DFT results

With r²SCAN, we obtain for ordered TiIn0.2Al0.8 in P4/mmm a magnetic moment of 0.00 Bohr magnetons per atom.
With r²SCAN, we obtain for Mg2GeN2 in P42/mbc a magnetic moment of 0.00 Bohr magnetons per atom.
Calculations on Bi16Zr7GeO40 in Cm with r²SCANh yield a magnetic moment of 0.00 Bohr magnetons per atom.
With r²SCANh, we obtain for ZnMn2Se4 in Fd-3m a magnetic moment of 1.14 Bohr magnetons per atom.